Simulation summary

We ran PET-OMAD-S+D3(BJ) (machine-learned potential) on an isolated sheet of Ga2 In2 S3 Te1 in Cm (2-layer) and found that its cleaving energy is 0.40 J/m².

We ran DFT (PBE) on a neutral Si vacancy in Nb5Si3 in P63/mcm (32-atom cell) and found that its density of electronic states g(E) within roughly 0.4 eV on either side of the Fermi level is 0.740 states/eV per atom.

We ran DFT (r2SCAN) on the (11-20) surface of MgZnO2 in R3m (6.5 Å film) and found that its specific surface energy is 1.34 J/m².

When the Si_{As} defect in As1 K3 in P63/mmc (substituted fraction x = 1/6) is calculated with hybrid DFT (HSE06) (remark: doubtful), the total spin moment per cell is 1.001 μ_B.

When the (110) ordered Ta0.5Nb0.5Ru surface in P4/mmm (4.3 Å thin film) is calculated with PET-MAD-S 1.6 (machine-learned potential), the specific surface energy is 2.58 J/m².

We ran PBE+D3(BJ) on C substituting for N (site 4 of 4) in AlGa3N4 in P3m1 (1 in 16) (remark: doubtful: it includes the strain energy of another functional's geometry) and found that its substitution energy is 3.48 eV.

When the (001) N5 Ta3 surface in Cmcm (15.4 Å thin film) is calculated with DFT (PBEsol), the EA is 3.60 eV.

We ran r2SCAN+rVV10 on a (100) slab of Ba1 In4 (thickness t ≈ 7 Å) (remark: doubtful) and found that its density of electronic states g(E) within roughly 0.2 eV on either side of the Fermi level is 0.684 states/eV per atom.

When ordered Zr0.5Ti0.5Si2 in F222 is calculated with DFT (PBE), the density of electronic states g(E) within roughly 0.2 eV on either side of the Fermi level is 0.357 states/eV per atom.

When orthorhombic CuS in Cmcm is calculated with DFT (PBE), the formation energy per atom is -0.20 eV/atom. Measurements on CuS (hexagonal, P63/mmc) find a formation enthalpy of -53 kJ/mol.

We ran DFT (LDA) on Co1 Rh1 in P-6m2 and found that its net spin moment is 1.01 μ_B/atom.

We ran DFT (PBEsol) on rock-salt PbTe in Fm-3m and found that its B_0 is 46 GPa. As measured, PbTe (Fm-3m) has a bulk modulus of 41.3 GPa (cubic, from single-crystal elastic constants).

When the (11-20) surface of Be3HgS2Se2 in R3m (7.3 Å film) is calculated with DFT (PBE), the EA is 3.58 eV.

When Ag1 O1 in P42/mmc (biaxially strained by -0.8% in the (001) plane) is calculated with DFT (r2SCAN) (remark: doubtful: the average over energy may be far from the value at the Fermi level itself, and can even change the other way), the density of electronic states g(E) within roughly 0.4 eV on either side of the Fermi level is 0.494 states/eV per atom.

When the Ge_{Ga} defect in alpha-Ga (substituted fraction x = 1/32) is calculated with PET-OMAD-S (machine-learned potential), the substitution energy is 0.24 eV.

We ran PBE+D3(BJ) on the Te_{Br} defect (next to 3 Pb) in Br2 I4 Pb2 Sn1 in P3m1 (substituted fraction x = 1/8) and found that its total spin moment per cell is 0.999 μ_B and its maximum local spin moment is 0.265 μ_B.